Simulation summary

We ran r²SCAN+rVV10 on tetragonal SrGeP (space group P4/nmm, no. 129) and found that its ratio of absorption cross-section to particle volume for a small sphere suspended in water at wavelengths of 400 to 700 nm is 20 μm²/μm³ and its ratio of absorption cross-section to particle volume for a small sphere suspended in water at wavelengths of 700 to 1350 nm is 14 μm²/μm³.
When AgAl3 (space group P-1) is calculated with r2SCAN meta-GGA, the ratio of absorption cross-section to particle volume for a small sphere suspended in water at wavelengths of 400 to 700 nm is 7.2 μm²/μm³ and the ratio of absorption cross-section to particle volume for a small sphere suspended in water at wavelengths of 700 to 1350 nm is 1.6 μm²/μm³.
We ran r2SCAN meta-GGA on tetragonal NaAmO2 (space group I4_1/amd, no. 141) and found that its ratio of absorption cross-section to particle volume for a small sphere suspended in water at wavelengths of 400 to 700 nm is 2.1 μm²/μm³ and its ratio of absorption cross-section to particle volume for a small sphere suspended in water at wavelengths of 700 to 1350 nm is 21 μm²/μm³.
We ran r2SCAN meta-GGA on monoclinic BaRh3As2 (space group C2/m, no. 12) and found that its ratio of absorption cross-section to particle volume for a small sphere suspended in water at wavelengths of 400 to 700 nm is 19 μm²/μm³ and its ratio of absorption cross-section to particle volume for a small sphere suspended in water at wavelengths of 700 to 1350 nm is 5.4 μm²/μm³.